Calculations on Ge3SSeTe (Cm, No. 8) with r²SCAN (remark: doubtful: it relaxed to a cell whose proportions differ from the given one's by over 8%) yield a calculated energy gap of 0.55 eV.
With PET-OMat-S (machine-learned potential), we obtain for In3BP4 (R-3m, No. 166) (external pressure of 6 GPa) an average volume per atom of 17.1 Å3/atom.
Calculations on L10 AuCu (P4/mmm) (+1.6% uniaxial strain along [110], other dimensions held) with rev-vdW-DF2 yield a DOS within ~0.2 eV of E_F of 0.308 states/eV per atom, a strain energy E_s of 2.289 meV/atom and a σ (uniaxial, tension positive) of 2.894 GPa.
With r²SCAN+D3(BJ), we obtain for Os3O6Br5Cl (Fmm2) a DOS within ~0.4 eV of E_F of 0.659 states/eV per atom.
With PET-OMat-S (machine-learned potential), we obtain for GdMnRuPb2 (I-4m2) (remark: without LO-TO splitting) a top zone-centre optical mode of 195 1/cm.
With DD-r²SCANH, we obtain for Rb2GeH5F (I4mm, No. 107) a calculated minimum direct energy gap of 4.625 eV.
With r²SCAN, we obtain for L10 NiFe (P4/mmm) (remark: without LO-TO splitting) a top zone-centre optical mode of 306 1/cm.
Calculations on WCo2Ni2Al5 intermetallic (R3m, No. 160) with PET-OMat-S (machine-learned potential) yield a minimum optical phonon frequency ω_min at the Γ point (imaginary modes negative) of 97.33 1/cm.